Calculated properties

- C54 titanium disilicide (100) surface [No. 70], 4.8 Å film: PET-OMat-S (machine-learned potential) specific surface energy 1.93 J/m²
- gallium nitride, (10-10) surface slab, about 11 Å thick: r2SCAN+D3(BJ) theoretical energy gap 1.81 eV
- trigonal Sr2PH (11-20) surface [No. 156], 8.8 Å film: DFT-HSE06 E_vac − E_VBM 3.59 eV
- orthorhombic Si3C [No. 44], B substitutional on Si (site 1 of 3), 8.33% B: DFT-PBEsol density of states within about 0.4 eV of the Fermi energy 0.118 states/eV per atom